Calculated properties

LDA gives TiVAl2 in #139 (remark: doubtful: it includes the strain energy of another functional's geometry) a formation energy of -0.31 eV per atom. r²SCAN+SOC predicts that Mo(Ta) (site 1 of 2) in TiTa2NbC4 in #99 (1/8 substitution) (remark: doubtful: it includes the strain energy of another functional's geometry) has a substitution energy of 1.54 eV. PBEsol+DMFT predicts that a (100) slab of Mg4MnSTe4 in #82 (14.7 Å thick film) has a largest lasting moment of a d shell in the paramagnet of 4.789 μB and a largest instantaneous moment of a d shell of 4.811 μB. AM05 predicts that neutral V(Se) (next to 2 Cd, 1 Hg and 1 Zn) in CdHgZn2Se4 in #6 (supercell size: 32 atoms, reference: pure elements) (remark: doubtful: it includes the strain energy of another functional's geometry) has a formation energy of 1.53 eV. r²SCAN gives Ba2Pd4As2BiSb in #63 a mean distance from Bi to its 6 nearest neighbours of 2.870 Å. r²SCAN gives the (100) surface of LaNiGeN in P4/nmm (3.8 Å film) a density of states within about 0.2 eV of the Fermi level of 0.204 states/eV per atom. GGA-PBEsol predicts that neutral Co(Cu) (next to 10 Co and 2 Cu) in Co5NiCu2 in #25 (cell size N_atoms = 32) has a density of states within about 0.4 eV of the Fermi level of 1.074 states/eV per atom, a spin polarisation near the Fermi level of -63.46 %, a net spin moment of the cell of 35.71 μB and a largest spin moment on one atom of 1.642 μB. GGA-PBEsol gives Y8Ni4Al3Ga in #139 a formation energy of -0.42 eV per atom.